Calculated properties

PBE0-D3(BJ) run on gaseous SiCl3CH2CHCH2 finished: molecular dipole = 1.79 D, orbital energy of the HOMO, ε_HOMO = -7.66 eV, computed HOMO–LUMO separation = 7.11 eV, zero-point energy = 200.7 kJ/mol, absolute entropy at 298 K and standard pressure = 408 J/(mol K)
HSE06//r2SCAN+rVV10 run on AlN(10-10), with one OH on each top Al and one H on each top N, after adsorbing 6.5 HF per nm², 0.93 nm² cell (remark: a rebuilt layer, which a real surface needn't reach; the starting surface has a lower form) finished: modification-induced vacuum level shift, measured against the potential deep inside the slab = -1.44 eV